1. Cr$_2$BiSbO$_8$ in Cmmm, no. 65: r2SCAN+SOC m$_{orb}$(Cr) for M ∥ [0.46 1 0] -0.028 Bohr magnetons
2. La$_2$B$_8$O$_{15}$ in P2/c, no. 13: GW (G₀W₀@r2SCAN) computed smallest direct gap 8.22 eV, computed SOC-corrected band gap 8.16 eV, computed lowest direct bandgap including spin-orbit interaction 8.16 eV
3. PtBa$_2$Sb$_3$ in Fmmm, no. 69: r2SCAN+rVV10 main component V$_{zz}$ of the EFG tensor at Pt -19.3 ×10²¹ V/m², asymmetry parameter η of the Pt EFG tensor 0.74
4. Pd$_3$MnCa$_2$Sb$_4$ in P-4m2, no. 115: r2SCAN+SOC manganese orbital moment m$_{orb}$ for S ∥ c 0.020 Bohr magnetons, local orbital moment on Mn for spin quantisation along the a axis 0.019 Bohr magnetons
5. Ca3Si9B36C in R3m, neutral Si vacancy, site 3a at 0 0 0.71, Si-rich: r2SCAN (remark: ends as B on Si's site beside a vacancy of B) defect formation enthalpy ΔH$_f$ 3.57 eV
6. Au$_5$Ca$_2$Si in I4mm, no. 107: r2SCAN main component V$_{zz}$ of the EFG tensor at Si 0.48 ×10²¹ V/m²
7. Ca3Ir4Si4 in I-43m: r2SCAN main component V$_{zz}$ of the EFG tensor at Ir -7.14 ×10²¹ V/m², asymmetry parameter η of the Ir EFG tensor 0.00
8. NbI$_3$ (niobium(III) iodide) in C2/c, no. 15: r2SCAN+rVV10 B/G ratio 1.38, v$_l$ 2.24 km/s, sound velocity v$_T$ (shear mode) 1.36 km/s, mean sound velocity v$_m$ 1.50 km/s, characteristic Debye temperature Θ 135 K, theoretical minimum κ$_L$ 0.25 W/m-K